We ran WC on CaZrO3 (I4/mcm) and found that its calculated band gap is 3.69 eV.
When LaLuAl2O6 (Pmma) ((010) biaxial strain, ε = -3.6%) is calculated with PBE+D3(BJ) (remark: doubtful), the hole mass (harmonic mean over directions) is 1.354 m_e.
When Y2HfTiO7 (Cm) is calculated with GGA-PBE, the volume is 12.9 Å³/atom.
We ran GGA-PBEsol on rock-salt HfC (Fm-3m) and found that its density of states within about 0.2 eV of the Fermi level is 0.143 states/eV per atom, its shear modulus (Hill average) is 193.0 GPa, its Young's modulus (Hill average) is 461.9 GPa, its elastic constant C11 is 550.4 GPa, its elastic constant C12 is 105.6 GPa and its elastic constant C44 is 175.5 GPa. In experiments on it, the shear modulus is 186 GPa (average shear modulus), the Young's modulus is 424 GPa (rock salt), the C11 is 500 GPa (B1 NaCl, 298 K), the C12 is 114 GPa (B1 NaCl, 298 K) and the C44 is 180 GPa (B1 NaCl, 298 K).